When the Na$_{Zn}$ defect in zinc-blende ZnS (space group F-43m) (most favourable atomic arrangement for each defect charge) is calculated with HSE (remark: not checked against measurements), the formation energy change ΔE$_{form}$ at the VBM for defect charge -1 and a -1.5% hydrostatic change in cell volume is 81 meV, the formation energy change ΔE$_{form}$ at the VBM for defect charge -1 and a +1.5% hydrostatic change in cell volume is -82 meV, the ΔE$_{form}$ (-2% biaxial strain, (001) plane, q = -1, E$_F$ at VBM) is 20 meV, the ΔE$_{form}$ (+2% biaxial strain, (001) plane, q = -1, E$_F$ at VBM) is -195 meV, the change in defect formation energy at -1% strain under uniaxial stress along [110], charge state -1, Fermi level at the VBM is -21 meV and the change in defect formation energy at +1% strain under uniaxial stress along [110], charge state -1, Fermi level at the VBM is -50 meV.

We ran HSE on the (H$_{i}$ + B$_{In}$) complex in zinc-blende InP (space group F-43m) (most favourable atomic arrangement for each defect charge) and found that its formation energy change ΔE$_{form}$ at the VBM for defect charge -1 and a -1.5% hydrostatic change in cell volume is -172 meV, its formation energy change ΔE$_{form}$ at the VBM for defect charge -1 and a +1.5% hydrostatic change in cell volume is 158 meV, its change in defect formation energy at -2% biaxial strain in the (001) plane, most favorable orientation, charge state -1, Fermi level at the VBM is -291 meV, its change in defect formation energy at +2% biaxial strain in the (001) plane, most favorable orientation, charge state -1, Fermi level at the VBM is 66 meV, its formation enthalpy change of the defect in charge state -1 with uniaxial loading along [110] to -1% strain, preferred orientation, Fermi energy at the valence-band edge is -138 meV and its formation enthalpy change of the defect in charge state -1 with uniaxial loading along [110] to +1% strain, preferred orientation, Fermi energy at the valence-band edge is -20 meV.